| formula | space group | case | method | result |
|---|---|---|---|---|
| InNi₂Pr | No. 51 | - | LDA+U | density of states within about 0.4 eV of the Fermi level 0.625 states/eV per atom; spin polarisation near the Fermi level 3.87 %; largest spin moment on one atom 1.939 μB |
| W₂SiGe₃ | No. 38 | - | M06-SX | density of states within about 0.4 eV of the Fermi level 0.095 states/eV per atom |
| ZrMoSe4 | Cm | - | HSE06+D3(BJ) | density of states within about 0.4 eV of the Fermi level 0.344 states/eV per atom |
| tin monotelluride | No. 194 | - | TASK | density of states within about 0.4 eV of the Fermi level 0.121 states/eV per atom |
| LaCo2BC | I4mm | - | DFT-PBEsol | density of states within about 0.4 eV of the Fermi level 0.429 states/eV per atom |
| Cu₂NiSr | No. 160 | - | MVS | density of states within about 0.4 eV of the Fermi level 0.513 states/eV per atom |
| AlInZr₂ | No. 65 | - | PBEsol+SOC | density of states within about 0.4 eV of the Fermi level 0.731 states/eV per atom |
| Ru₃WTi₂Ta₂ | No. 123 | (4,4) superlattice | hybrid DFT (HSE06) | density of states within about 0.4 eV of the Fermi level 0.417 states/eV per atom; shear modulus (Hill average) 88.10 GPa; Young's modulus (Hill average) 236.2 GPa; elastic constant C11 384.4 GPa; elastic constant C12 191.2 GPa; elastic constant C13 157.8 GPa |
| TaNbCo6 | P4/mmm | 1 + 1 superlattice | BLYP | density of states within about 0.4 eV of the Fermi level 0.999 states/eV per atom |
| YAgGe | P63/mmc | - | r2SCAN+SOC | density of states within about 0.4 eV of the Fermi level 0.304 states/eV per atom |
| TaScN₂ | No. 160 | - | DFT (r2SCAN) | density of states within about 0.4 eV of the Fermi level 0.073 states/eV per atom |
| In₄Sr₃BaP₄ | No. 107 | - | SCAN+rVV10 | density of states within about 0.4 eV of the Fermi level 0.252 states/eV per atom |
| Pt₂Ir₂PdV | No. 12 | (1,1) superlattice | hybrid DFT (HSE06) | density of states within about 0.4 eV of the Fermi level 0.876 states/eV per atom |
| PbSnZr₆ | No. 164 | (2,2) superlattice | DFT-PBEsol | density of states within about 0.4 eV of the Fermi level 0.965 states/eV per atom |
| BiSnTe₃ | No. 11 | - | MS-B86bl | density of states within about 0.4 eV of the Fermi level 0.451 states/eV per atom |
| Ti₂ZrHfTe₈ | No. 10 | (2,2) superlattice | HSE06+D3(BJ) | density of states within about 0.4 eV of the Fermi level 0.250 states/eV per atom |